DFT results

With DFT-r2SCAN, we obtain for Ce1 Gd1 O2 Te1 (space group I4mm) a mean Bader basin volume (Ce) of 19.2 Å³, a mean Bader basin volume (Gd) of 16.4 Å³, a mean Bader basin volume (O) of 13.2 Å³ and a mean Bader basin volume (Te) of 41.4 Å³.

Calculations on the cesium holmium thulium selenide Cs2HoTmSe4 (space group P2/m) with r2SCAN+rVV10 yield an electron density of states mass of 1.1 m_e, an effective density of conduction states at 300 K of 2.9e+19 per cm³, a distance to the next conduction band of 0.00 eV, a hole mass of 0.71 m_e, a hole density of states mass of 1.5 m_e and an effective density of valence states at 300 K of 4.5e+19 per cm³.

Calculations on intermetallic TiIr2Be (space group Fm-3m) with DFT-r2SCAN yield a sunlight absorbed by an opaque piece of 45 %, a daylight through a 10 nm film of 13 % and a mean interband ε2 from 800 to 2500 nm of 19.

With r2SCAN+rVV10, we obtain for Am1 Cl4 Cs2 O2 (space group C2/m) an electron mass (at 13° from a) of 50 m_e.